Calculated properties

## Ti<sub>2</sub>ZrHfO<sub>8</sub> (space group No. 47), under biaxial strain of +2% in the (001) plane, other dimensions fixed
DFT (r2SCAN) results
theoretical electronic band gap: 2.16 eV

## MnEuO<sub>2</sub> (space group No. 166), biaxially strained by -1% in the (0001) plane
DFT (PBE) results
remark: not the ground state
ε<sub>zz</sub> (z normal to the (0001) plane): 0.916 %

## Ge<sub>2</sub>HfSiN<sub>4</sub>O<sub>2</sub> (space group No. 1), [010] axis strained uniaxially by +2%
DFT (PBEsol) results
hole conductivity effective mass (directional harmonic mean): 2.935 m_e

## half-Heusler BiMgLi
GW (G0W0 from PBE) results
theoretical min. direct gap: 1.412 eV
experiment: band gap = 0.4 eV (antifluorite type)